According to r2SCAN+rVV10, half-Heusler GdPtSb has a net magnetic moment of 0.00 μB per atom.

According to DFT-r2SCAN, NaTaS2 in P63/mmc has a shear modulus of 57 GPa and a Young's modulus of 141 GPa.

At the DFT-r2SCAN level, BaFe2Se4 in I4/m, tetragonal shows a bulk modulus of 27 GPa.

At the DFT-r2SCAN level, MnTcO3 in R-3, rhombohedral shows a density of 6.00 g/cm³, an energy above competing phases of 11 meV/atom and a cohesive energy of 5.40 eV/atom.

At the r2SCAN+U level, Na2MnPdF6 in P21/c, monoclinic shows a density of 4.16 g/cm³ and an energy above competing phases of 48 meV/atom.

According to DFT-r2SCAN, ScHfN2 in R-3m, rhombohedral has a density of 9.10 g/cm³, an energy above competing phases of -3 meV/atom, a cohesive energy of 7.10 eV/atom and a states at Fermi level of 0.22 per eV per atom.

At the r2SCAN+U level, CaMn3Si4O12 in Im-3, cubic shows a density of 4.82 g/cm³ and an energy above competing phases of 217 meV/atom.

According to r2SCAN+U, CuMnTeO6 in C2 has a formation energy of -1.28 eV per atom.

According to DFT-r2SCAN, U2RuSi3 in P6/mmm, hexagonal has a formation energy of -0.60 eV per atom.

At the r2SCAN+rVV10 level, KCuTiI6 in R3, rhombohedral shows a net magnetic moment of 0.00 μB per atom.

At the DFT-r2SCAN level, NbBO4 in I41/amd shows a formation energy of -2.80 eV per atom.

According to DFT-PBE, GdMnBr in P-3m1 has a largest atomic moment of 6.99 μB, a magnetisation of 0.00 T, a size of the spin polarisation at Fermi level of 0.0 % and a lead of parallel spins over the best other order of -2 meV per magnetic atom.

At the DFT-r2SCAN level, Li8Au2S5 in I4/m, tetragonal shows a net magnetic moment of 0.00 μB per atom.

According to DFT-r2SCAN, CoSi(PO4)2 in C2, monoclinic has a formation energy of -2.31 eV per atom.

According to DFT-r2SCAN, Ni8VS8 in Fm-3m, cubic has a density of 5.20 g/cm³, an energy above competing phases of -3 meV/atom, a cohesive energy of 4.43 eV/atom and a states at Fermi level of 0.48 per eV per atom.

At the DFT-r2SCAN level, Mn5PtSn2 in P4/mmm, tetragonal shows a volume of 16.7 Å³ per atom.

At the DFT-r2SCAN level, SrB2C6 in P6/mmm, hexagonal shows a net magnetic moment of 0.00 μB per atom.

According to DFT-r2SCAN, RbLuInF7 in P63, hexagonal has a volume of 16.0 Å³ per atom.

At the DD-r2SCANH with spin-orbit coupling level, Rb2Ba(O2)2 in I-42d, tetragonal shows a computed band gap of 6.03 eV.

According to HSEsol, Rb3Au7 in Cmmm, orthorhombic has a density of 10.04 g/cm³ and an energy above competing phases of -11 meV/atom.

At the DFT-r2SCAN level, V5Be2B4 in Immm, orthorhombic (spin polarisation off) shows a shear modulus of 147 GPa and a Young's modulus of 363 GPa.

According to DFT-r2SCAN, CsLuZnS3 in Cmcm has a net magnetic moment of 0.00 μB per atom.

At the DFT-HSE06 level, CsClO4 in P-43m shows a computed band gap of 7.13 eV.

According to r2SCAN+D4, RhTe in P-3m1 has a formation energy of -0.23 eV per atom.

According to DFT-r2SCAN, RbSc(CO3)2 in R-3m (no spin) has a formation energy of -2.26 eV per atom.

At the r2SCAN+D4 level, Hg4SeF2 in Fmm2, orthorhombic shows a volume of 21.8 Å³ per atom.

At the DFT-r2SCAN level, Co3Ni in Pnma shows a net magnetic moment of 1.54 μB per atom.

At the HSEsol level, CsSb2 in C2/m shows a computed least direct gap of 0.94 eV, a density of 5.37 g/cm³ and an energy above competing phases of 22 meV/atom.

According to DFT-r2SCAN, Ta5Sb4 in I4/m, tetragonal has a formation energy of -0.21 eV per atom.

According to DFT-r2SCAN, LuSc3O6 in R3, rhombohedral has a volume of 12.1 Å³ per atom.

According to HSEsol, NaAuTe2 in P4/mbm, tetragonal has a computed band gap of 0.85 eV.

At the DFT-r2SCAN level, MgCo6Ge6 in P6/mmm, hexagonal shows a formation energy of -0.08 eV per atom.